DFT results

[HISS] trigonal MgY2Rh3(10-10) surface in P-3m1, 4.0 Å thick: calculated band gap = 0.00 eV
[EV93] rhombohedral V6AlN in R-3: calculated band gap = 0.00 eV
[r²SCAN+D3(BJ)] HfWN in P3m1: calculated band gap = 0.00 eV
[DFT (r2SCAN)] AuCu8, (101) slab, roughly 10 Å in thickness, a {311} face of the cubic parent, outermost copper substituted with manganese: calculated band gap = 0.00 eV
[r²SCAN+D3(BJ)] tetragonal LaIrAl3 in I4mm: calculated band gap = 0.00 eV
[AM05] orthorhombic Sn2SiN4 in Imma: calculated band gap = 0.83 eV
[DFT (PBEsol)] monoclinic Sb2Te3 in C2/m (remark: doubtful: the gap is so narrow that the bands may be crossed or inverted): calculated band gap = 0.11 eV [observed: Sb2Te3 (rhombohedral, R-3m): band gap 0.3 eV]
[HSE12] orthorhombic Y3Au2Zn3 in Cmcm: calculated band gap = 0.00 eV